First-principles data

formula, system, functional, remark, log10(A / s⁻¹) for the reaction from the adsorbed state at 400 °C, "log k (base 10, k in s⁻¹) for the surface reaction from the adsorbed state at 400 °C"
a-SiO2 slab with 4.1 surface OH per nm², "reaction O-[C6H15Si]* + MoCl5 → O-MoCl4* + [C6H15Si]Cl at a full inhibitor layer of (tert-butyl)(dimethylamino)dimethylsilane (bound by SiMe2(tBu)(NMe2) + H* → SiC6H15* + C2H7N; 2.1 per nm²), less one molecule per cell,, 10 Pa gas pressure, 1.45 nm² cell", transition-state theory on r2SCAN+rVV10, not checked against measurements; one patch of a glass that a learned potential made; the slab has a lower form; with estimated vibrations, 13.2, -1.2